PBEsol run on volume diffusion of C in BCC Mo (remark: the same calculation in r2SCAN missed its lab check) finished: energy of the substitutional C above the most stable state of C there = 1.29 eV, energy of the interstitial C above the most stable state of C there = 0.00 eV
RPBE run on C diffusion along the Σ9 (114)[1-10] symmetric tilt grain boundary in bcc W (remark: the same calculation in r2SCAN missed its lab check) finished: energy of the substitutional C above the most stable state of C there = 2.35 eV, energy of the interstitial C above the most stable state of C there = 0.00 eV
RPBE run on C diffusion along the Σ5(310)[001] STGB in fcc Ag (remark: the same calculation in r2SCAN missed its lab check) finished: energy of the substitutional C above the most stable state of C there = 0.74 eV, energy of the interstitial C above the most stable state of C there = 0.00 eV
RPBE run on C diffusion along the coincidence interface of Rh(111) with Si-terminated 3C-SiC(111), 4:3 heterointerface supercell, azimuthal angle 30°, misfit strain of 0.7% and 0.7% accommodated in SiC (remark: the same calculation in r2SCAN missed its lab check; an idealized interface) finished: energy of the substitutional C above the most stable state of C there = 1.15 eV, energy of the interstitial C above the most stable state of C there = 0.00 eV
r2SCAN run on C diffusion along the Σ5 (210)[001] symmetric tilt grain boundary in fcc Rh (remark: this method missed its lab check) finished: energy of the substitutional C above the most stable state of C there = 1.29 eV, energy of the interstitial C above the most stable state of C there = 0.00 eV
r2SCAN run on C diffusion along the coincidence interface of Rh(111) with Al-terminated α-Al2O3(0001), 3:1 heterointerface supercell, azimuthal angle 30°, misfit strain of -2.2% and -2.2% accommodated in Al₂O₃ (remark: this method missed its lab check; an idealized interface; the cell's two interfaces act on each other across the thin layer) finished: energy of the substitutional C above the most stable state of C there = 0.39 eV, energy of the interstitial C above the most stable state of C there = 0.00 eV